Within one-shot HSE06 on r2SCAN+rVV10 orbitals and geometries, an unsupported 6-cation-layer (010) slab cleaved from ferroelectric o-ZrO2 (Pca21) (P ∥ c, 2 H2O(ads) per face, 27 Å² cell) (remark: not checked against measurements; sensitive to the arrangement of H) is found to have an ionization potential change ΔI compared with the bare slab (bulk valence band top to vacuum level, both faces averaged) of -0.45 eV.

Within one-shot HSE06 on r2SCAN+rVV10 orbitals and geometries, an unsupported 6-cation-layer Hf0.5Zr0.5O2 (110) slab cleaved from the tetragonal P42/nmc phase (indices based on a 3.6 × 3.6 × 5.2 Å unit cell, layered Hf/Zr ordering, 2 adsorbed HF per face, 26 Å² surface cell) (remark: not checked against measurements; it may have no barrier to the lower form; sensitive to the arrangement of H; only metastable) is found to have an ionization potential change ΔI compared with the bare slab (bulk valence band top to vacuum level, both faces averaged) of -0.62 eV.